DFT results

When CuPdCa (Imma) is calculated with r²SCAN, the heat of formation is -0.49 eV per atom.

We ran r²SCAN on Cu5ZnP (P4/mmm) and found that its heat of formation is -0.06 eV per atom.